Calculated properties

Calculations on the reaction H2O → OH* + H* (dissociative adsorption) on pristine Ag(111) surface (1.15 nm² surface cell) with rev-vdW-DF2//r²SCAN+rVV10 (remark: not checked against measurements) yield an adsorption energy before reaction, E(adsorbed) − E(separated) of -0.24 eV, an E_rxn (product vs. separated reactants) of 1.09 eV and an energy change from the separated reactants to the product, at the best site located of 0.66 eV.

Calculations on Si-N bond breaking by H2O (aqueous, Si3N4 cluster model Si(OH)3-NHSiH3) (extra explicit H2O: 2, medium: pure water, mechanism: associative) with r²SCAN-D4/SMD//B3LYP-D4 (remark: this method missed its lab check; the change with temperature is unreliable; ωB97M-V's Si-N barriers are far below those from measured etch rates) yield a log10 k (Eyring, per bond, k in s⁻¹, 80 °C, pure water) of 0.4 and a log10 k (Eyring, per bond, k in s⁻¹, 160 °C, pure water) of 0.9.

With DFT-r2SCAN, we obtain for a Si DB (3 N back-bonds) with Sb on the Si site, Si3N4 on polar GaN, near-interface (1.0 Å deep in a-Si3N4 on N-face GaN (000-1), interface 2) (remark: one site in one model; shallow levels aren't counted) a stable charge from the valence band maximum to the conduction band minimum of GaN of 0.00 e.

Calculations on the reaction Mo(cyclo[C(CH2)CHCHCHCHCH])(PhMe)* → Mo(PhMe)* + cyclo[C(CH2)CHCHCHCHCH]* on Mo(110) with rev-vdW-DF2 (remark: this method missed its lab check; an adsorbate's ring lies on the surface, and has nearly left its metal) yield an E_TS − E_IS, with the adsorbed reactant as initial state of 0.59 eV.

Calculations on an In atom (bonded to 5 O; 2.89 Å from the defect) at an O vacancy (charge +2; the missing O was bonded to 2 In and 1 Ga; nearest metals In at 2.0 Å, In at 2.1 Å, Ga at 2.4 Å, In at 2.9 Å and Ga at 3.4 Å) in In-Ga-O in the amorphous phase (In:Ga at. ratio 2:1) with HSE06 on r²SCAN geometries (remark: such values missed their lab check, which had only other elements; a learned potential made the glass; includes a lasting rearrangement of the glass) yield a C_Q (e²qQ/h) of ¹¹⁵In of 406 MHz.

With r²SCAN on HSE06 geometries, we obtain for Ni on Al's site in wurtzite AlN (P63mc) (charge -1, spin 1, about Cs symmetry, nucleus: Al with 4 N at 1.86 to 1.90 Å, 3.04 Å from the atom with the most spin) a ²⁷Al C_Q of -2.29 MHz and a N↑ − N↓ in the atom's Voronoi cell of 0.003 electrons.

Calculations on MgZnO2 (Pmc21) with Ga on 12.5% of the Zn sites (2.6×10²¹ cm⁻³) (ordered alloy, periodic array of neutral dopants, at the undoped r2SCAN lattice, no spin-orbit coupling) with LAK on r²SCAN geometries (remark: the same calculation in HSE06 missed its lab check) yield a calculated ΔE_g (undoped host, same electron density, jellium background) of -0.029 eV, an absorption-edge upshift ΔE (undoped host + jellium, same electron concentration n) of 1.556 eV, an optical effective mass m*_opt of the dopant-free host with as many extra electrons and a uniform neutralizing background of 0.595 mₑ and an unscreened free-carrier plasma energy of the undoped crystal with as many electrons and a uniform neutralising background of 2.48 eV.

With DD-PBE0 on HSE06 geometries, we obtain for N on O's site next to Zr on La's site in hexagonal La2O3 (P-3m1) (charge +1, spin 1/2, on the O site with 6 La at a mean 2.73 Å, about C1 symmetry, nucleus: Zr with 5 O at 2.05 to 2.22 Å and 1 N at 2.34 Å, part of the defect, 2.34 Å from the atom with the most spin) (remark: this charge is never the stable one; the isotropic part lacks core polarization) an anisotropic component (A∥ − A_iso)/2 of the ⁹¹Zr hyperfine tensor of -0.55 MHz.